First-principles data

bare (111) face of copper, RuO4 adsorbed on a full inhibitor layer of methanethiol (bound by MeSH → CH3S* + ½ H2; 6.1 per nm²), 1.48 nm² supercell by transition-state theory on r²SCAN+rVV10 (remark: not checked against measurements; the adsorbed precursor is ionized, so this holds only at about one per cell; with estimated vibrations) => k$_B$ T² d ln k$_{des}$/dT for molecular desorption at 250 °C 0.84 eV, log10 of the pre-exponential for desorption of the adsorbed molecule without reaction, in s⁻¹, at 250 °C 15.4, log10 of the molecular desorption rate constant in s⁻¹ at 150 °C 5.4, log10 of the molecular desorption rate constant in s⁻¹ at 250 °C 7.3, log10 of the molecular desorption rate constant in s⁻¹ at 350 °C 8.6
NH$_2$- and H-passivated Si(100)-2×1 (one of each per dimer, NH$_2$ lining one side of the row and H the other), Zr atom (bonded to 4 Cl, and to 2 N of the surface) of intact adsorbed ZrCl4, adsorption density 0.85 nm⁻² by PBEsol ΔSCF on r²SCAN+rVV10 geometries (remark: its lab check passed, but had no case like this; its calibration, in a metal, may not carry over; less sure, as electrons probably drifted into a level that the hole pulls down; less sure for a transition metal in a compound) => Zr 3d5/2 core-level binding energy (CLBE, from the surface's pre-adsorption vacuum level, aligned to one measured peak) 185.84 eV
reaction Ru(dmbd)(CO)3(g) + 15/2 O2(g) → Ru(s) + 9 CO2(g) + 5 H2(g), dmbd: 2,3-dimethylbutadiene by optB88-vdW//rev-vdW-DF2 (remark: this method missed its lab check, putting depositions too far uphill) => reaction energy (electronic) -29.79 eV, free energy of reaction, ΔG$_r$, at 200 °C and a partial pressure of 1 bar for each gas -33.28 eV, free energy of reaction, ΔG$_r$, at 300 °C and a partial pressure of 1 bar for each gas -33.86 eV, free energy of reaction, ΔG$_r$, at 400 °C and a partial pressure of 1 bar for each gas -34.45 eV
gas-phase reaction SiMe3(CF3) → SiMe3 + CF3 by ωB97M(2)//PBE0-D3(BJ) => reaction enthalpy for bond cleavage at 298 K 396.2 kJ mol⁻¹
EtSH adsorbed on TiN(111), with a full layer of O in the places of the next N, and H on one O in three, molecular adsorption, coverage 1.08 nm⁻² by r²SCAN+rVV10 (remark: an idealized termination) => shortest hydrogen bond donated by surface O-H groups, H···S distance 2.21 Å
Si on an outer site of N in free-standing monolayer WSi2N4 by HSE06 (remark: such sites, shapes and spins missed their lab check) => N_↑ − N_↓ (q = -1) 0.0 μB
gaseous SiFCl2Br⁺, doublet, cation of: bromodichlorofluorosilane by ωB97X-D3(BJ) => interatomic distance d(Si-F) 1.552 Å, minimum center–ligand bond length r(Si–Cl) 1.955 Å, largest Si–Cl separation between centre and ligand 2.022 Å, interatomic distance d(Si-Br) 2.275 Å, smallest Br–Si–Cl bond angle 84 degrees, maximum Br–Si–Cl valence angle 114 degrees
fluorinated monoclinic HfO2(-111), with 18.3 F per nm², reaction Hf(OCH3)4* → Hf vacancy + Hf(OCH3)4(g) at a top Hf atom (originally bonded to already come out onto the surface, 6.3 Å from its site, and has 6 F), in a rebuilt form of the surface, 1.31 nm² cell by ωB97M-V//r²SCAN+rVV10 (remark: not checked against measurements; includes a rearrangement of the surface; the surface has many rebuilt forms, and lower ones may exist; the surface is metastable, as it has a lower form) => E$_{des}$(etch product) 4.19 eV